Calculated properties

compound & symmetry & case & theory & ΔE$_{f}$ [eV] \\
\hline
WCoGe$_{2}$Si$_{2}$ & P4/mmm & neutral W-on-Ge antisite, 24-atom cell, from the pure elements & MACE-MPA-0 (machine-learned potential) & 0.44 \\